Simulation summary

Within MACE-MPA-0 (machine-learned potential), Fe3Mn3SbP2 (P-6) is found to have an incompressibility of 126 GPa. Within PET-MAD-S 1.6 (machine-learned potential), SnCuAg (I4/mmm) is found to have an incompressibility of 78 GPa. SnSi2GeO8 (C2) was studied in DFT (PBEsol), where its incompressibility equals 14 GPa. Within DFT (PBE), Ru3CoAl4 (Im-3m) is found to have an incompressibility of 197 GPa. Within SevenNet-l3i5 (machine-learned potential), Hf4SnGeSi2O16 (P-4m2) is found to have an incompressibility of 201 GPa. Within PET-OMat-S+D3(BJ) (machine-learned potential), Sb6STe8 (C2/m) is found to have an incompressibility of 26 GPa. Within DFT (LDA), CuAu-ordered Ga2AsP (P-4m2) is found to have an incompressibility of 81 GPa. Al4Sb3As (P-43m) was studied in r2SCAN+D3(BJ), where its incompressibility equals 62 GPa.